First-principles data

polar o-phase (Pca21) HfO₂ (100) film with 6 layers of metal ions and vacuum on both sides, polarization axis c, +1.5% applied biaxial strain, adsorbate-free by one-shot HSE06 on r2SCAN+rVV10 orbitals and geometries (remark: not checked against measurements; it may have no barrier to the lower form; only metastable; the k-mesh can miss a band edge) => ionisation energy (mean of both faces) 8.27 eV, electron affinity (mean of both faces) 2.80 eV, calculated band gap (counting any surface states) 5.47 eV
slab model of the monoclinic ZrO₂ (011) surface (P21/c, free-standing, 8 cation layers), with 3 adsorbed NH₃ per face in a 38 Å² surface unit cell by r2SCAN+rVV10 (remark: not checked against measurements; sensitive to the arrangement of H; the k-mesh can miss a band edge) => ionisation energy (mean of both faces) 4.24 eV, electron affinity (mean of both faces) 0.72 eV, calculated band gap (counting any surface states) 3.52 eV
a free-standing (010) film of 6 cation layers cut from non-polar orthorhombic (Pbcn) Hf0.5Zr0.5O2, indexed on a 4.9 × 5.7 × 5.2 Å cell, Hf and Zr in alternate planes, bare by HSE06 on r2SCAN+rVV10 geometries (remark: not checked against measurements; the k-mesh can miss a band edge) => ionisation energy (face with the higher vacuum level) 7.98 eV, ionisation energy (face with the lower vacuum level) 7.67 eV, electron affinity (face with the higher vacuum level) 2.99 eV, electron affinity (face with the lower vacuum level) 2.67 eV, calculated band gap (counting any surface states) 4.99 eV